Calculated properties

| crystal | space group | case | functional | remark | result |
|---|---|---|---|---|---|
| (100) EuFCl surface | P4/nmm, tetragonal | 6.0 Å film | r2SCAN meta-GGA | - | specific surface energy 0.6 J m⁻² |
| Ta₄W₃Ru | Pmmm, orthorhombic | V_Ta⁰ (next to 8 W), 32-atom cell | HSE06 hybrid DFT | - | average DOS within approximately ±0.4 eV of the Fermi level 0.498 states/eV per atom |
| Cs3KTe2Cl8I4 | P-4m2 | - | GGA-PBEsol | doubtful: the cell and its end members may not have kept one structure | mixing energy relative to Cs₂TeCl₄I₂ and K₂TeCl₄I₂ in the I4/mmm structure 1.970 meV per atom |
| Co₂RuPdCu₃ | Fmm2, orthorhombic | - | r2SCAN meta-GGA | - | unit-cell parameter a 3.714 Å; unit cell dimension b 3.710 Å; cell length c 24.91 Å; D_calc 9.988 g cm⁻³; average nearest-neighbor distance 2.541 Å; average distance from Pd to its 12 nearest neighbors 2.635 Å |
| YFBr2 | Immm | - | r2SCAN+D3(BJ) | - | calculated band-gap energy 4.0 eV |
| Ba₆NiCu | P3̄1c, trigonal | - | r2SCAN meta-GGA | - | unit-cell parameter a 7.848 Å; cell length c 15.08 Å; D_calc 3.908 g cm⁻³; average nearest-neighbor distance 3.132 Å; minimum nearest-neighbour distance 3.113 Å |
| rock-salt ScN | Fm3̄m, cubic | Li_Sc, 1 in 16 | GGA-PBEsol | - | substitution energy E_sub 5.8 eV |
| Pb₄Sb₂O | I4mm, tetragonal | - | SevenNet-0 (machine-learned potential) | doubtful: it relaxed to a cell whose proportions differ from the given one's by over 8% | highest Γ-point phonon frequency of the simulation cell 279.3 cm-1 |
| Ca₅Ir₃O₁₂ | P6̄2m, hexagonal | Se_O (4-fold site), 1 in 24 | r2SCAN meta-GGA | - | average DOS within approximately ±0.4 eV of the Fermi level 0.534 states/eV per atom |
| LaSe₂ | Immm, orthorhombic | - | r2SCAN meta-GGA | - | formation energy from the elements -2.0 eV atom⁻¹ |
| tetragonal BaWO₄ | - | Gd_Ba, 1 in 4 | HSE06 hybrid DFT | - | calculated largest eigenvalue gap in the neighborhood of the Fermi level 4.272 eV; calculated occupied-unoccupied gap 0.408 eV; net spin magnetisation per cell 6 μ_B; largest single-site spin moment (m_max) 6.835 μ_B |
| Li₂MgMnF₆ | R3, rhombohedral | Pb_Li (site 1 of 2), 1 in 8 | r2SCAN+rVV10 | - | substitution energy E_sub 5.8 eV |